Simulation summary

When O3 on GaN(0001) with H bonded to the outermost Ga layer, one free Ga site per four (adsorbed without dissociation, 0.95/nm²) is calculated with r²SCAN+rVV10 (remark: the gap nearly closes, so it's sensitive to the cell and method; the slab has an unscreened polarization field; at best metastable, as a reacted form is lower in r2SCAN+rVV10; a bond of the surface opens), the shortest bond from adsorbate O to surface Ga is 1.97 Å and the largest change in O-O bond length on adsorption is 0.092 Å.